First-principles data

zinc-blende gallium(III) phosphide, O–Zn complex (O(P)–Zn(Ga)), charge -1, spin 1/2, about Cs symmetry, nucleus: Zn with 1 O at 2.12 Å and 3 P at 2.38 to 2.40 Å, part of the defect, 3.61 Å from the atom with the most spin
functional: HSE06
remark: this charge is never the stable one; rough, as it's sensitive to the k-mesh; the isotropic part lacks core polarization
principal component of A(⁶⁷Zn) with the smallest absolute value: 1.17 MHz
⁶⁷Zn principal hyperfine coupling constant (intermediate in magnitude): 1.41 MHz
⁶⁷Zn A-tensor principal value (largest by magnitude): 3.67 MHz